Simulation summary

According to DFT-HSE06, a vacancy–fluorine defect pair (v_In–F_i) in c-indium(III) oxide (remark: v_In–F_i(-2) can rearrange into a lower defect; the host may rearrange around v_In–F_i(-2); v_In–F_i can rearrange into a lower defect) has a metastable (1−/2−) CTL above the VBM of 1.76 eV and a metastable (1−/2−) CTL below the CBM of 0.84 eV.
At the DFT-r2SCAN level, a titanium–hydrogen defect pair (Ti_Hf–H_i) in monoclinic hafnia shows a metastable (0/1−) CTL above the VBM of 3.53 eV and a metastable (1−/2−) CTL above the VBM of 3.62 eV.